First-principles data

formula; space group; functional; remark; E_f [eV per atom]
TaPtSi; P6_3mc, no. 186; r2SCAN; -; -0.5
AgNiCu2; Pmm2; r2SCAN; -; 0.2
Cd2Hg2ZnSe5; R3m, no. 160; LDA; -; -0.4
ZnGaAlS4; I-4; MS-PBEl; doubtful: it includes the strain energy of another functional's geometry; -0.9
Cd2HgZnTe4; R3m, no. 160; r2SCAN+SOC; doubtful: it includes the strain energy of another functional's geometry; -0.5
SrPdTe; P-6m2; r2SCAN; -; -1.3
YCu2Pb; Fm-3m, no. 225; PET-OMAD-S (machine-learned potential); -; -0.2
HfPt2Au; P4/mmm, no. 123; MACE-MPA-0 (machine-learned potential); -; -0.8
Rb3NbSe3Te; R3m, no. 160; MACE-MPA-0 (machine-learned potential); -; -1.0
Fe2Pt3Mn; C2/m, no. 12; HSE06; not the ground state; -0.6
HfNi2P2; I4/mmm, no. 139; PBEsol; -; -0.9
NbNi2Al; P6_3/mmc, no. 194; SevenNet-0 (machine-learned potential); -; -0.4
CN2OS2; P212121; LAK; doubtful: it includes the strain energy of another functional's geometry; 0.1
Ti3VAl2C2; P3m1, no. 156; r2SCAN; -; -0.8
Rb3AuCl2; Immm; PBEsol; -; -1.3
AuAg4Sn; C2/m, no. 12; PET-OMat-S (machine-learned potential); -; 0.0